Computed values

ωB97X-D3(BJ) predicts that the gas-phase abstraction Pt(acac)2 + H → Pt(CH3C(O)CHC(CH2)O)(acac) + H2 (acac: acetylacetonate) has a net atomic charge of Pt in the first product by Hirshfeld partitioning of 0.34 e, an interatomic distance for the second product's new H-H bond of 0.76 Å and a Mayer bond order of the new H-H bond in the second product of 1.00.

ωB97X-D3(BJ) gives the abstraction reaction PtF<sub>6</sub> + CH<sub>3</sub> → PtF<sub>5</sub> + CH<sub>3</sub>F in the gas phase a net atomic charge of Pt in the first product by Hirshfeld partitioning of 1.01 e, a length of the newly formed C–F bond in the second product of 1.39 Å, a BO_Mayer(C–F) of the new bond in product 2 of 0.86 and a Hirshfeld charge on C in the second product of -0.01 e.

ωB97X-D3(BJ) predicts that the gas-phase abstraction Pt(MeCp)(CH3)3 + CH3 → Pt(cyclo[C(CH2)CHCHCHCH])(CH3)3 + CH4 has a net atomic charge of Pt in the first product by Hirshfeld partitioning of 0.49 e, a length of the newly formed C–H bond in the second product of 1.10 Å, a BO_Mayer(C–H) of the new bond in product 2 of 1.00 and a Hirshfeld charge on C in the second product of -0.17 e.